Calculated properties

low-density amorphous InGaZnO4 (5.53 g/cm³), O atom (bonded to 1 In and 2 Ga; 2.76 Å from the defect) (the higher in coupling of 2 such) at an O vacancy holding one H (charge +1; as H on metal; the missing O was bonded to 2 In, 1 Ga and 1 Zn; nearest metals Ga at 1.7 Å, Zn at 2.0 Å, In at 2.6 Å, In at 2.9 Å and Ga at 3.2 Å) by r2SCAN (remark: such values missed their lab check; a learned potential made the glass) => C_Q(¹⁷O) 6.12 MHz, electric field gradient asymmetry parameter 0.41
amorphous SiO2 with 4.1×10¹⁴ OH/cm², reaction C6H4N3* + H2O → benzotriazole + OH* at a full inhibitor layer of benzotriazole (bound by benzotriazole + OH* → C6H4N3* + H2O; 2.1 per nm²), cell footprint 1.45 nm², gas pressure set to 10 Pa by transition-state theory on r²SCAN+rVV10 (remark: this method missed its lab check on layers' densities and losses; a higher saddle may lie on the way; one patch of a glass that a learned potential made; the slab has a lower form) => log₁₀ of the net reaction rate per surface site (s⁻¹) at 150 °C, side reactions ignored 1.3, log₁₀ of the net reaction rate per surface site (s⁻¹) at 250 °C, side reactions ignored 1.2, log₁₀ of the net reaction rate per surface site (s⁻¹) at 350 °C, side reactions ignored 1.1, log₁₀ of the net reaction rate per surface site (s⁻¹) at 450 °C, side reactions ignored 1.0